| Formula | Case | Method | Remark | O K-edge absorption onset shift relative to the same atom without the defect [eV] | Defect-induced shift of the same atom's O K-edge absorption centroid [eV] |
|---|---|---|---|---|---|
| amorphous InGaZnO$_{4}$ quenched at 270 K/ps | O atom (neighbours Zn at 1.86 Å (which has 3 O), Ga at 1.92 Å (4 O), Zn at 2.14 Å (5 O), In at 2.27 Å (5 O); 3.47 Å from the defect) at an O vacancy (charge +2; the missing O was bonded to 1 In and 2 Zn; nearest metals Zn at 2.6 Å, Zn at 2.7 Å, In at 3.1 Å, Zn at 3.5 Å and Ga at 3.6 Å) | r2SCAN with a full core hole | such values missed their lab check; a learned potential made the glass; includes a lasting rearrangement of the glass | -0.03 | 0.10 |
| amorphous In-Ga-Zn oxide (In:Ga:Zn = 3:2:1) | O atom (neighbours In at 2.06 Å (which has 5 O), In at 2.07 Å (5 O), In at 2.08 Å (6 O); 2.41 Å from the defect) at an O vacancy (charge +2; the missing O was bonded to 4 In; nearest metals In at 2.4 Å, In at 2.4 Å, In at 2.6 Å, In at 2.7 Å and Ga at 3.3 Å) | r2SCAN with half a core hole | such values missed their lab check; a learned potential made the glass; includes a lasting rearrangement of the glass | -0.31 | -0.12 |
| amorphous In-Ga-Zn-O (In:Ga:Zn = 5:1:6) | O atom (of a hydroxyl; neighbours Zn at 2.01 Å (which has 4 O), Zn at 2.08 Å (4 O), Zn at 2.14 Å (5 O); H at 0.974 Å; 0.97 Å from the defect) at interstitial H (charge +1; as a hydroxyl; nearest metals Zn at 2.5 Å, Zn at 2.5 Å, Zn at 2.5 Å, Zn at 2.6 Å and Zn at 2.8 Å) | r2SCAN with a full core hole | such values missed their lab check; a learned potential made the glass; includes a lasting rearrangement of the glass | 1.79 | 0.91 |
| amorphous In-Ga-Zn oxide (In:Ga:Zn = 1:1:4) | O atom (of a hydroxyl; neighbours Zn at 1.99 Å (which has 4 O), In at 2.17 Å (6 O), Ga at 2.27 Å (5 O); H at 0.982 Å; 0.98 Å from the defect) at interstitial H (charge +1; as a hydroxyl; nearest metals Zn at 2.3 Å, Ga at 2.6 Å, Ga at 2.7 Å, In at 2.9 Å and Zn at 2.9 Å) | r2SCAN with a full core hole | such values missed their lab check; a learned potential made the glass | 1.55 | 1.04 |
| amorphous In-Zn oxide (In:Zn = 2:1) | O atom (neighbours Zn at 1.88 Å (which has 4 O), In at 2.09 Å (5 O), In at 2.13 Å (6 O); 3.49 Å from the defect) at an O vacancy (charge +2; the missing O was bonded to 3 In; nearest metals In at 2.1 Å, In at 2.5 Å, In at 2.8 Å, Zn at 3.0 Å and Zn at 3.3 Å) | r2SCAN with a full core hole | such values missed their lab check; a learned potential made the glass; includes a lasting rearrangement of the glass | -0.43 | -0.14 |
| amorphous In-Ga-O with In:Ga = 1:5 | O atom (neighbours Ga at 1.85 Å (which has 4 O), Ga at 1.85 Å (4 O), Ga at 1.97 Å (5 O); 2.5 Å from the defect) at an O vacancy (charge 0; the missing O was bonded to 3 Ga; nearest metals Ga at 1.5 Å, Ga at 2.0 Å, Ga at 2.1 Å, In at 3.5 Å and Ga at 3.7 Å) | LAK with a full core hole on r2SCAN geometries | such values missed their lab check; a learned potential made the glass | 0.01 | -0.07 |
| amorphous In-Ga-Zn-O (In:Ga:Zn = 4:1:1) | O atom (neighbours Ga at 1.82 Å (which has 4 O), In at 2.08 Å (5 O), In at 2.11 Å (4 O); 2.57 Å from the defect) at an O vacancy (charge 0; the missing O was bonded to 2 In and 1 Ga; nearest metals In at 1.3 Å, In at 1.9 Å, Ga at 2.6 Å, Zn at 3.1 Å and In at 3.9 Å) | r2SCAN with a full core hole | such values missed their lab check; a learned potential made the glass | -0.11 | -0.26 |
| amorphous Ga-Zn-O with Ga:Zn = 1:1 | O atom (neighbours Ga at 1.86 Å (which has 4 O), Ga at 1.88 Å (4 O), Zn at 2.04 Å (4 O); 3.5 Å from the defect) at an O vacancy (charge 0; the missing O was bonded to 2 Ga and 1 Zn; nearest metals Ga at 1.2 Å, Ga at 1.7 Å, Zn at 2.7 Å, Ga at 3.1 Å and Zn at 3.3 Å) | r2SCAN with a full core hole | such values missed their lab check; a learned potential made the glass | -0.65 | -0.06 |
| amorphous In-Ga-Zn oxide (In:Ga:Zn = 1:1:2) | O atom (neighbours Ga at 1.83 Å (which has 4 O), Zn at 1.92 Å (4 O), Zn at 1.92 Å (4 O); 3.45 Å from the defect) at an O vacancy (charge +2; the missing O was bonded to 4 Zn; nearest metals Zn at 2.2 Å, Zn at 2.5 Å, Zn at 2.6 Å, Ga at 3.3 Å and Ga at 3.6 Å) | r2SCAN with a full core hole | such values missed their lab check; a learned potential made the glass | -0.57 | 0.20 |
| amorphous In-Ga oxide (In:Ga = 3:1) | O atom (neighbours In at 2.12 Å (which has 5 O), In at 2.22 Å (6 O), In at 2.26 Å (6 O), In at 2.26 Å (6 O); 2.33 Å from the defect) at an O vacancy (charge +2; the missing O was bonded to 2 In and 1 Ga; nearest metals Ga at 2.3 Å, In at 2.5 Å, In at 2.5 Å, Ga at 2.6 Å and In at 2.9 Å) | r2SCAN with half a core hole | such values missed their lab check; a learned potential made the glass | -0.08 | -0.37 |
| amorphous In-Ga-O with In:Ga = 1:2 | O atom (neighbours Ga at 1.84 Å (which has 4 O), Ga at 1.90 Å (4 O), Ga at 1.93 Å (4 O); 3.87 Å from the defect) at an O vacancy (charge +2; the missing O was bonded to 2 In and 1 Ga; nearest metals Ga at 2.2 Å, In at 2.5 Å, Ga at 2.5 Å, In at 2.9 Å and In at 3.5 Å) | r2SCAN with a full core hole | such values missed their lab check; a learned potential made the glass | 0.53 | -0.07 |
| amorphous In-Ga-Zn-O (In:Ga:Zn = 1:3:6) | O atom (neighbours Zn at 1.92 Å (which has 3 O), Zn at 1.96 Å (4 O), Zn at 2.03 Å (3 O), In at 2.35 Å (5 O); 2.66 Å from the defect) at an O vacancy (charge 0; the missing O was bonded to 1 Ga and 3 Zn; nearest metals Zn at 1.4 Å, Ga at 1.6 Å, Zn at 2.4 Å, Zn at 2.6 Å and Zn at 3.3 Å) | r2SCAN with half a core hole | such values missed their lab check; a learned potential made the glass; includes a lasting rearrangement of the glass | -0.38 | -0.18 |
| amorphous In-Ga-Zn-O (In:Ga:Zn = 2:3:1) | O atom (of a hydroxyl; neighbours Ga at 1.89 Å (which has 5 O), In at 2.10 Å (6 O), Zn at 2.27 Å (5 O); H at 0.990 Å; 0.99 Å from the defect) at interstitial H (charge +1; as a hydroxyl; nearest metals Ga at 2.4 Å, Ga at 2.5 Å, Ga at 2.6 Å, In at 2.8 Å and Zn at 2.8 Å) | r2SCAN with a full core hole | such values missed their lab check; a learned potential made the glass | 1.38 | 1.08 |
| amorphous In-Zn-O with In:Zn = 1:3 | O atom (of a hydroxyl; neighbours Zn at 2.06 Å (which has 4 O), In at 2.16 Å (5 O), In at 2.30 Å (6 O); H at 1.019 Å; 1.02 Å from the defect) at interstitial H (charge +1; as a hydroxyl; nearest metals Zn at 2.3 Å, Zn at 2.4 Å, In at 2.6 Å, In at 2.8 Å and In at 2.9 Å) | r2SCAN with a full core hole | such values missed their lab check; a learned potential made the glass | 1.66 | 1.23 |
| amorphous In-Zn-O with In:Zn = 1:2 | O atom (neighbours Zn at 1.84 Å (which has 3 O), Zn at 1.89 Å (4 O), In at 2.02 Å (5 O); 3.56 Å from the defect) at an O vacancy (charge 0; the missing O was bonded to 1 In and 3 Zn; nearest metals Zn at 1.7 Å, In at 2.4 Å, Zn at 2.4 Å, Zn at 2.7 Å and Zn at 3.0 Å) | r2SCAN with a full core hole | such values missed their lab check; a learned potential made the glass | 0.04 | 0.04 |
| amorphous In-Ga-O with In:Ga = 1:1 | O atom (neighbours In at 2.04 Å (which has 5 O), In at 2.06 Å (6 O), In at 2.10 Å (5 O); 2.69 Å from the defect) at an O vacancy (charge 0; the missing O was bonded to 3 In and 1 Ga; nearest metals In at 1.7 Å, Ga at 1.8 Å, In at 2.2 Å, In at 2.6 Å and Ga at 3.0 Å) | r2SCAN with a full core hole | such values missed their lab check; a learned potential made the glass | -0.28 | 0.24 |